DFT results

r2SCAN+rVV10 predicts that rhombohedral PbTiO3 (R-3) has a shear modulus G of 19 GPa and a Young's modulus of 44 GPa. Measurements on PbTiO3 (P4mm) find a Young's modulus of 81 GPa (298 K).

r2SCAN+U+rVV10 predicts that orthorhombic La2Cu3O6 (Cmm2) has a ρ_calc of 5.92 g/cm³ and a formation energy with respect to competing phases of 303 meV per atom.

r2SCAN+rVV10 predicts that Fe3PS6 (Cm) has a cell volume per atom of 21 Å³ per atom.

DFT (r2SCAN) gives hexagonal FeCo (P6_3/mmc) a theoretical band-gap energy of 0.0 eV. In the lab, FeCo (phase not stated) shows a band gap of 0 eV (metallic, no gap).

DFT (r2SCAN) predicts that tetragonal CaHf5Pd (P4/nmm) has a formation energy per atom of -0.1 eV/atom.

DFT (r2SCAN) predicts that cubic NbFeBe4 (F-43m) has a net magnetic moment μ of 0.0 μB per atom.

an optimally tuned hybrid with spin-orbit coupling predicts that monoclinic RbPO3 (C2/c) has a theoretical band-gap energy of 9.0 eV.

DFT (r2SCAN) predicts that tetragonal HfMoFe4Ga2 (P4/mmm) has a maximum magnetic moment on an individual atom of 2.23 μ_B, a magnetization of 0.00 T, an absolute spin polarisation at the Fermi level of 0.00 % and a ferromagnetic stabilization energy relative to the lowest competing magnetic order of -165 meV per magnetic atom.